Ta3MoCo2Cu2 (space group P4mm) | OFR2 | calculated band gap: 0.00 eV
Cd4ZnSTe4 (space group Cm) | hybrid DFT (HSE06) | calculated band gap: 1.49 eV
RbAgC2 (space group No. 131), fixed CsAgC2 cell | hybrid DFT (HSE06) | calculated band gap: 3.66 eV
MgV2O5 (space group No. 63), at a pressure of 12 GPa | B1WC | calculated band gap: 2.77 eV
MnAl2PbO6 (space group No. 146) | DFT (PBEsol) (remark: not the ground state) | calculated band gap: 0.73 eV
C6H6BrN (space group No. 11), at a pressure of 6 GPa | RS-DDH | calculated band gap: 5.41 eV
ordered InSe0.5S0.5 (space group No. 10) | GW (G0W0@r2SCAN) | calculated band gap: 1.16 eV
C40 titanium disilicide (space group No. 180), at a pressure of 1.5 GPa | HLE17 | calculated band gap: 0.00 eV; vs measured: TiSi2 (face-centred orthorhombic, Fddd) at ambient pressure: band gap 0 eV (a metal, no gap)